- ZnO (wurtzite), Na content 4.17% and Ga content 4.17% of cation sites, fully relaxed, one Zn44Na2Ga2O48 SQS, uniform switching through the layered hexagonal (P6_3/mmc) structure: DFT (r2SCAN) (remark: not checked against measurements) activation barrier for ferroelectric switching 106.6 meV per formula unit, ΔE(reversed − initial), same dopant site occupancy 1.8 meV per formula unit, c-axis spontaneous polarization, half the polarization change on switching 84.2 μC/cm2
- wurtzite Al0.67Sc0.33N with As on 8.33% of the anion sites, stress-free, one quasi-random Al32Sc16N44As4 cell, lowest unconstrained path found for polarization reversal in 48 formula units: DFT (LDA) (remark: not checked against measurements) activation barrier for ferroelectric switching 56.1 meV per formula unit
- polar orthorhombic (Pca21) Hf0.25Zr0.75O2 with Y on 6.25% of the cation sites and compensating vacancies on 1.56% of the O sites, cell relaxed to zero stress, single Zr23Hf7Y2O63 SQS, lowest-energy polarization inversion path found with no imposed uniformity, 32 f.u.: HSE06 on r²SCAN+rVV10 geometries (remark: not checked against measurements) activation barrier for ferroelectric switching 30.8 meV per formula unit
- Li-substituted wurtzite ZnO, 8.33% on cation sites, with 4.17% of O sites vacant to compensate, cell relaxed to zero stress, single Zn44Li4O46 SQS, lowest-energy polarization inversion path found with no imposed uniformity, 48 f.u.: HSE06 on r²SCAN+rVV10 geometries (remark: not checked against measurements) activation barrier for ferroelectric switching 40.5 meV per formula unit
- AlN (wurtzite), Mg content 16.7% and Si content 16.7% of cation sites, biaxially strained (-2%) (0001) film, single Al32Mg8Si8N48 SQS, coherent polarization reversal through the layered hexagonal phase: DFT (PBEsol) (remark: not checked against measurements) activation barrier for ferroelectric switching 541.0 meV per formula unit, ΔE(reversed − initial), same dopant site occupancy 0.6 meV per formula unit, c-axis spontaneous polarization, half the polarization change on switching 143.3 μC/cm2
- ferroelectric orthorhombic ZrO2 (space group Pca21) with 1.56% of the anion sites occupied by N and 1.56% by F, stress: 0, cell: Zr32O62NF, polarization switching: homogeneous, path: via tetragonal: r²SCAN+rVV10 (remark: not checked against measurements) activation barrier for ferroelectric switching 42.8 meV per formula unit, ΔE(reversed − initial), same dopant site occupancy 2.4 meV per formula unit, c-axis spontaneous polarization, half the polarization change on switching 51.9 μC/cm2
- Hf0.5Zr0.5O2:Ce (Pca2₁, Ce on 12.5% of cation sites), 0% biaxially strained (111) film, disorder represented by a single Hf14Zr14Ce4O64 SQS, concerted polarization flip, polar and spacer layers exchanging roles: r²SCAN+rVV10 (remark: not checked against measurements) activation barrier for ferroelectric switching 39.9 meV per formula unit, ΔE(reversed − initial), same dopant site occupancy 5.1 meV per formula unit, c-axis spontaneous polarization, half the polarization change on switching 48.0 μC/cm2, spontaneous polarisation normal to the film surface, Ps,⊥ 28.0 μC/cm2
- polar orthorhombic (Pca21) HfO2 with Y on 6.25% of the cation sites and compensating vacancies on 1.56% of the O sites, (111) layer under equibiaxial strain of +1%, one Hf30Y2O63 special quasi-random cell, domain-wall-free polarization reversal through the tetragonal phase: r²SCAN+rVV10 (remark: not checked against measurements; the tetragonal structure is distorted) activation barrier for ferroelectric switching 60.4 meV per formula unit, ΔE(reversed − initial), same dopant site occupancy 16.0 meV per formula unit, c-axis spontaneous polarization, half the polarization change on switching 46.8 μC/cm2, spontaneous polarisation normal to the film surface, Ps,⊥ 26.9 μC/cm2
- AlN (wurtzite), Ca content 16.7% and Si content 16.7% of cation sites, (0001) film under -3% biaxial strain, one quasirandom Al32Ca8Si8N48 supercell, lowest of the unconstrained polarization-reversal paths found, 48 f.u. reversed: DFT (r2SCAN) (remark: not checked against measurements) activation barrier for ferroelectric switching 68.3 meV per formula unit
- AlN (wurtzite), Sr content 4.17% and Zr content 4.17% of cation sites, cell relaxed to zero stress, single Al44Sr2Zr2N48 SQS, lowest-energy polarization inversion path found with no imposed uniformity, 48 f.u.: DFT (PBEsol) (remark: not checked against measurements) activation barrier for ferroelectric switching 75.5 meV per formula unit
- polar orthorhombic (Pca21) HfO2 with Mg on 3.12% of the cation sites and W on 3.12% of the cation sites, cell relaxed to zero stress, single Hf30MgWO64 SQS, all units switched together through Pbcm, oxygen penetrating the cation planes: DFT (r2SCAN) (remark: not checked against measurements) activation barrier for ferroelectric switching 176.7 meV per formula unit, ΔE(reversed − initial), same dopant site occupancy -1.2 meV per formula unit, c-axis spontaneous polarization, half the polarization change on switching 70.7 μC/cm2
- ferroelectric orthorhombic Hf0.5Zr0.5O2 (space group Pca21) with 1.56% of the anion sites occupied by N and 1.56% by F, unstressed, one Hf16Zr16O62NF SQS, uniform polarization inversion, polar → tetragonal → reversed polar: DFT (PBEsol) (remark: not checked against measurements) activation barrier for ferroelectric switching 60.8 meV per formula unit, ΔE(reversed − initial), same dopant site occupancy 2.1 meV per formula unit, c-axis spontaneous polarization, half the polarization change on switching 52.8 μC/cm2
- polar orthorhombic (Pca21) ZrO2 with S on 3.12% of the anion sites, stress-free, Zr32O62S2 cell, uniform polarization reversal with oxygen crossing the cation planes, through Pbcm: r²SCAN+rVV10 (remark: not checked against measurements) activation barrier for ferroelectric switching 87.8 meV per formula unit, ΔE(reversed − initial), same dopant site occupancy 0.1 meV per formula unit, c-axis spontaneous polarization, half the polarization change on switching 58.3 μC/cm2
- GaN (wurtzite), Zn content 16.7% and Ti content 16.7% of cation sites, (0001) film under +2% biaxial strain, one quasirandom Ga32Zn8Ti8N48 supercell, lowest of the unconstrained polarization-reversal paths found, 48 f.u. reversed: HSE06 on r²SCAN+rVV10 geometries (remark: not checked against measurements) activation barrier for ferroelectric switching 82.6 meV per formula unit
- polar o-phase (Pca21) ZrO2 containing uncompensated O vacancies at a site concentration of 1.56%, (001)-oriented film under -2% in-plane biaxial strain, Zr32O63 cell, homogeneous switching through the tetragonal structure: DFT (r2SCAN) (remark: not checked against measurements) activation barrier for ferroelectric switching 42.2 meV per formula unit, ΔE(reversed − initial), same dopant site occupancy 0.1 meV per formula unit, c-axis spontaneous polarization, half the polarization change on switching 59.5 μC/cm2
- o-HfO2 (Pca21) with 12.5 cation % Y filled layer by layer into adjacent cation planes stacked along [001] and compensating vacancies at 3.12% of the O positions, uniform P → −P switching, polar ↔ spacer layer conversion, unstressed Hf28Y4O62 cell: HSE06 on r²SCAN+rVV10 geometries (remark: not checked against measurements; a more distorted form of the stress-free polar phase is lower) activation barrier for ferroelectric switching 32.4 meV per formula unit
- AlN (wurtzite), Mg content 25% and Ge content 25% of cation sites, fully relaxed, one Al24Mg12Ge12N48 SQS, uniform switching through the layered hexagonal (P6_3/mmc) structure: HSE06 on r²SCAN+rVV10 geometries (remark: not checked against measurements) activation barrier for ferroelectric switching 269.2 meV per formula unit
- GaN (wurtzite), Mg content 8.33% and Hf content 8.33% of cation sites, (0001) film under +2% biaxial strain, one quasirandom Ga40Mg4Hf4N48 supercell, lowest of the unconstrained polarization-reversal paths found, 48 f.u. reversed: r²SCAN+rVV10 (remark: not checked against measurements) activation barrier for ferroelectric switching 93.7 meV per formula unit
- polar orthorhombic (Pca21) Hf0.25Zr0.75O2 with Al on 6.25% of the cation sites and compensating vacancies on 1.56% of the O sites, cell relaxed to zero stress, single Zr23Hf7Al2O63 SQS, lowest-energy polarization inversion path found with no imposed uniformity, 32 f.u.: DFT (PBEsol) (remark: not checked against measurements) activation barrier for ferroelectric switching 27.7 meV per formula unit
- polar orthorhombic (Pca21) HfO2 with N on 3.12% of the anion sites and compensating vacancies on 1.56% of the O sites, (001) film at 0% biaxial strain, Hf32O61N2 cell, uniform polarization reversal with oxygen crossing the cation planes, through Pbcm: r²SCAN+rVV10 (remark: not checked against measurements) activation barrier for ferroelectric switching 184.3 meV per formula unit, ΔE(reversed − initial), same dopant site occupancy 22.0 meV per formula unit, c-axis spontaneous polarization, half the polarization change on switching 67.6 μC/cm2
- wurtzite-structure Al0.75Sc0.25N with 6.25% anion-site occupancy by oxygen and 2.08% charge-compensating metal-site vacancies, (0001) film under +3% biaxial strain, one quasirandom Al35Sc12N45O3 supercell, lowest of the unconstrained polarization-reversal paths found, 48 f.u. reversed: DFT (r2SCAN) (remark: not checked against measurements) activation barrier for ferroelectric switching 52.1 meV per formula unit
- wurtzite AlN with Ca on 8.33% of the cation sites and Ti on 8.33% of the cation sites, (0001) film at -2% biaxial strain, one quasi-random Al40Ca4Ti4N48 cell, uniform polarization reversal through the layered hexagonal structure: r²SCAN+rVV10 (remark: not checked against measurements) activation barrier for ferroelectric switching 525.8 meV per formula unit, ΔE(reversed − initial), same dopant site occupancy 14.7 meV per formula unit, c-axis spontaneous polarization, half the polarization change on switching 136.8 μC/cm2
- polar orthorhombic (Pca21) ZrO2 with Ba on 6.25% of the cation sites and Nb on 12.5% of the cation sites, stress-free, one quasi-random Zr26Nb4Ba2O64 cell, lowest unconstrained path found for polarization reversal in 32 formula units: DFT (r2SCAN) (remark: not checked against measurements) activation barrier for ferroelectric switching 4.1 meV per formula unit
- wurtzite AlN with Hf on 6.25% of the cation sites and compensating vacancies on 2.08% of the cation sites, (0001) film at +2% biaxial strain, one quasi-random Al44Hf3N48 cell, uniform polarization reversal through the layered hexagonal structure: HSE06 on r²SCAN+rVV10 geometries (remark: not checked against measurements) activation barrier for ferroelectric switching 223.1 meV per formula unit